Calculated properties

formula; symmetry; system; method; remark; result
corundum (alumina); -; H_{i}-Ga_{Al} complex, charge 0, spin 1/2, about C3 symmetry, nucleus: O with 3 Al at 1.85 to 1.95 Å, 1 Ga at 1.93 Å and 1 H at 2.07 Å, 2.07 Å from the atom with the most spin, mean of 3 alike; DD-PBE0 on HSE06 geometries; this charge is never the stable one; "isotropic hyperfine interaction with the oxygen-17 nucleus -42.9 MHz; electron–nuclear dipolar coupling constant T for ¹⁷O (A∥ = A_iso + 2T) -11.3 MHz; eQV_zz/h at the ¹⁷O nucleus 2.62 MHz; Voronoi atomic spin population ρ 0.060 electrons"
argutite (germanium dioxide); -; Au_{Ge} center, charge -1, spin 1, about D2h symmetry, nucleus: O with 3 Ge at 1.85 to 1.90 Å, 4.39 Å from the atom with the most spin, mean of 2 alike; r2SCAN on HSE06 geometries; in a test radical the isotropic part was over 25% off the all-electron value; "isotropic hyperfine interaction with the oxygen-17 nucleus -12.8 MHz; electron–nuclear dipolar coupling constant T for ¹⁷O (A∥ = A_iso + 2T) -1.14 MHz"
alpha-quartz silica; P3221; Cu_{i}-Hf_{Si} complex, charge +2, spin 1/2, about C1 symmetry, nucleus: O with 2 Si at 1.65 to 1.66 Å and 1 Cu at 2.24 Å, 2.24 Å from the atom with the most spin; PBEsol on HSE06 geometries; -; "isotropic hyperfine interaction with the oxygen-17 nucleus -19.2 MHz; electron–nuclear dipolar coupling constant T for ¹⁷O (A∥ = A_iso + 2T) -8.66 MHz; Voronoi atomic spin population ρ 0.048 electrons"
bixbyite In2O3; Ia-3; Sn on In's site next to interstitial O, charge 0, spin 1/2, on the In site with 6 O at a mean 2.19 Å, about C1 symmetry, nucleus: O with 1 Sn at 2.04 Å, 1 In at 2.11 Å and 1 O at 2.14 Å, part of the defect and with the most spin; HSE06; this charge is never the stable one; "isotropic hyperfine interaction with the oxygen-17 nucleus -42.3 MHz; electron–nuclear dipolar coupling constant T for ¹⁷O (A∥ = A_iso + 2T) -95.9 MHz; eQV_zz/h at the ¹⁷O nucleus -10.3 MHz; nuclear quadrupole coupling asymmetry η 0.71; Voronoi atomic spin population ρ 0.601 electrons; local s-channel spin population (PAW-sphere projection) 0.010 electrons"